Simulation summary

* PoTe3Se8 in C2: PET-MAD-S 1.6+D3(BJ) (machine-learned potential) bulk modulus B0 18 GPa
* AgTlGeF6 in P312: PBEsol bulk modulus B0 26 GPa
* Tl2Ga2AlN5 in R3m: PBEsol bulk modulus B0 147 GPa
* Ni3PtSi8 in Pm-3m: PBEsol bulk modulus B0 156 GPa
* Zr2Nb2VN5 in P3m1: PET-OMAD-S (machine-learned potential) bulk modulus B0 273 GPa
* HfTi4MoN6 in P4/mmm: PBEsol bulk modulus B0 298 GPa
* HfWTiN3 in P-3m1: PBEsol bulk modulus B0 316 GPa
* FrOsF6 in R-3m: HSE03 bulk modulus B0 11 GPa